Computed values

HSE06 gives m-phase HfO₂ (P21/c) with a zirconium content of 75% of all cations (stress-free, one quasi-random Zr24Hf8O64 cell) a shortest edge of the pseudocubic cell of 5.144 Å, a middle edge of the pseudocubic cell of 5.191 Å and a longest edge of the pseudocubic cell of 5.318 Å. HISS gives F on O's site in amorphous InGaZnO4 of low density (5.24 g/cm³) (remark: a learned potential made the glass; not checked against measurements) a standard deviation over sites of the reaction energy of filling the O vacancy (from ½F2, charge 0 when empty and +1 when filled, Fermi level at the conduction band minimum) of 0.48 eV and a standard deviation over sites of the reaction energy of filling the O vacancy (from ½F2, charge +2 when empty and +1 when filled, Fermi level at the conduction band minimum) of 0.57 eV. r²SCAN gives interstitial O at the coincidence interface of Si-terminated CoSi2(111) with β-Si3N4(0001) (one solute atom per 0.49 nm², matched at 4:1 surface cells, rotated by 0°, Si3N4 strained by -1.2% and -1.2%) (remark: not checked against measurements; an idealized interface, with no sites tried inside the Si3N4) a segregation energy from an interstitial site in bulk CoSi2 (negative if bound) (most stable site) of -2.36 eV. optB88-vdW//rev-vdW-DF2 predicts that the reaction AlH3Br* + ScBr2* → AlH2Br* + ScHBr2* on Al/Sc-terminated Al3Sc(111) (remark: the same calculation in rev-vdW-DF2 missed its lab check; a lower minimum lies just before the saddle; further bonds break past the saddle) has an activation barrier from the separately adsorbed reactants of 0.00 eV. RPBE ΔSCF on r2SCAN+rVV10 geometries predicts that a Cl atom (bonded to Al of the surface) of adsorbed atomic Cl on bare Al(111) surface (coverage 0.91 per nm²) (remark: not checked against measurements) has a core-level Cl 2p3/2 binding-energy shift (relative to Cl bonded to H in gaseous HCl, after adding the adsorbate-free surface's work function) of -5.27 eV. r2SCAN+rVV10 gives the etch step PF3(g) → F (on 1 Ti) + PF2 (on 1 O and 1 Ti) (PF3 breaking its P-F bond) on pristine anatase TiO₂(101) (1.16 nm² cell) a change in the cell's outward dipole (with the products adsorbed, from the surface before the step) of -0.23 e Å. r2SCAN + Boltzmann transport with a constant relaxation time predicts that Tl₂Pt (I4/mcm) (r2SCAN structure) (remark: this method missed its lab check on Hall coefficients for a constant mean free path; a component's sign depends on the scattering that is assumed) has an ordinary weak-field Hall coefficient at 295 K (negative if electron-like) (field along a) of 1.26 ×10⁻¹⁰ m³/C, an ordinary weak-field Hall coefficient at 295 K (negative if electron-like) (field along c) of -2.97 ×10⁻¹⁰ m³/C and an ordinary weak-field Hall coefficient at 295 K (negative if electron-like) (averaged over directions) of -0.150 ×10⁻¹⁰ m³/C. r2SCAN on HSE06 geometries predicts that interstitial Fe in β-Si3N4 (P63/m) (charge +2, spin 2, about Ci symmetry, nucleus: Si with 4 N at 1.70 to 1.77 Å, 2.84 Å from the atom with the most spin, mean of 2 alike) has a net spin on the atom (in its Voronoi cell) of 0.000 electrons.